Compound & System & Theory & Remark & E$_{vac}$ − E$_{VBM}$ [eV] \\
\hline
SnO & sheet, +4% uniaxial strain in its plane, at right angles to a shortest lattice vector, other dimensions held & GGA-PBEsol & - & 5.5 \\
Zr2S3Se & sheet, on the lattice of Sn2S3Se & HSE06@PBE & - & 6.6 \\
Sn$_{2}$HfS$_{5}$Se & two-dimensional crystal, biaxial strain ε$_{∥}$ = +0.75% & SCAN & doubtful & 6.7 \\
BiSnSbSe$_{4}$ & two-dimensional crystal & HSE06@PBE & doubtful & 5.7 \\
GaIn$_{2}$Se$_{3}$ & two-dimensional crystal, +1% uniaxial strain along the shortest lattice vector, other dimensions fixed & WC & - & 5.6 \\
BiSbS3 & sheet & GGA-PBEsol & doubtful & 6.0 \\
SnZrS$_{4}$ & two-dimensional crystal, biaxial strain ε$_{∥}$ = +0.5% & GGA-PBEsol & - & 6.6 \\
In2SeS & sheet & PBE+D3(BJ) & doubtful & 6.1 \\
GaSBr & sheet, +1% biaxial strain in its plane & r²SCAN & - & 6.8 \\
GaSe & two-dimensional crystal & HSE & - & 6.4 \\
Sn$_{2}$SiS$_{6}$ & two-dimensional crystal & r²SCAN & - & 6.9 \\
InSbSe3 & sheet & GGA-PBEsol & doubtful & 5.3 \\
ZnCl$_{2}$ & two-dimensional crystal & GGA-PBEsol & - & 7.7 \\
Sb$_{2}$Se$_{2}$Te & two-dimensional crystal & GGA-PBEsol & doubtful & 5.4 \\
CdSnS$_{2}$ & two-dimensional crystal, at the lattice parameters of SnCdSe$_{2}$ & GGA-PBE & doubtful & 5.6 \\
PtHf$_{2}$S$_{5}$Se & two-dimensional crystal, ε$_{yy}$ = +2%, other strain components zero, y in-plane and ⊥ shortest lattice vector & GGA-PBE & doubtful & 5.9 \\